Calculated properties

the gallium lead oxide GaPbO3 (space group No. 162) was studied in LAK (remark: doubtful: the gap is so narrow that the bands may be inverted), where its CBM effective mass equals 0.10 m_e. Within MGGAC, Zn2HfSiO6 (space group No. 146) is found to have a CBM effective mass of 0.38 m_e. Within PBEsol, BeZn3SSe3 (space group No. 156) is found to have a CBM effective mass of 0.15 m_e. Within r2SCAN, NaHgSbSe4 (space group I-4) is found to have a CBM effective mass of 0.35 m_e. PbCd5Se6 (space group C2/m) was studied in r2SCAN+rVV10 (remark: doubtful: the gap is so narrow that the bands may be inverted), where its CBM effective mass equals 0.22 m_e. Within mTASK, the potassium sodium vanadium oxide K2NaVO8 (space group No. 121) (remark: doubtful) is found to have a CBM effective mass of 8.94 m_e. Within r2SCAN, SnZn4SSe4 (space group No. 160) is found to have a CBM effective mass of 0.92 m_e. Within r2SCAN, B4PBiSb2 (space group No. 160) (remark: doubtful) is found to have a CBM effective mass of 0.24 m_e. Within mBJ, ordered Ga0.8Al0.2As (space group No. 82) is found to have a CBM effective mass of 0.10 m_e. Within LDA, the niobium rhodium silicide NbRhSi (space group No. 216) is found to have a CBM effective mass of 0.16 m_e. Within optB88-vdW, ordered CdSn0.5Ge0.5P2 (space group No. 82) is found to have a CBM effective mass of 0.06 m_e. Within TASK, LiAgSO4 (space group No. 82) is found to have a CBM effective mass of 0.71 m_e.